Simulation summary

Fe3N2 (I4/mmm), +1.5% uniaxial strain along [100]
functional: DFT (r2SCAN)
remark: not the ground state; doubtful: the cells may be in different spin or electronic states, so their differences needn't come from the stated change
atomic volume: 9.9 Å3/atom

ordered GaAs$_{0.8}$P$_{0.2}$ (Imm2, #44)
functional: SCAN+rVV10
ΔH$_{f}$: -0.38 eV/atom

Ni$_{3}$In (Pm$\bar{3}$m, #221), uniaxially strained by +2% along [110]
functional: DFT-LDA
magnetic moment: 0.12 μB per atom

HfAu$_{2}$In (P4/mmm, #123)
functional: DFT (PBEsol)
density of states N(E) averaged over approximately E$_{F}$ ± 0.2 eV: 0.647 states/eV per atom
mean Fermi velocity ⟨v$_{F}$⟩: 5.196 10⁵ m/s
intraband plasma frequency ω$_{p}$ (isotropic average): 5.906 eV
unscreened plasma energy in the basal plane: 6.175 eV
c-axis Drude plasma frequency: 5.326 eV
⟨ρλ⟩ (orientational average): 9.713 10⁻¹⁶ Ω m²

D022 TaNi3 (I4/mmm), -1.2% biaxial strain in the (001) plane
functional: hybrid DFT (HSE06)
calculated band gap: 0.00 eV

lithium hexafluoroplumbate (P$\bar{3}$1m, #162)
functional: RPA@r2SCAN
ΔH$_{f}$: -2.53 eV/atom

Sn3Pt2S8Se2 (P3m1)
functional: HSE06+D3(BJ)
elastic tensor component C$_{13}$: 24.16 GPa
elastic tensor component C$_{33}$: 38.18 GPa
elastic tensor component C$_{44}$: 18.20 GPa
Poisson's ratio (Voigt–Reuss–Hill average): 0.238

Na$_{2}$H$_{2}$ClF$_{3}$ (Pm, #6)
functional: r2SCAN+D3(BJ)-ATM
remark: doubtful
harmonic average of the effective mass of holes over crystal directions: 1.798 m₀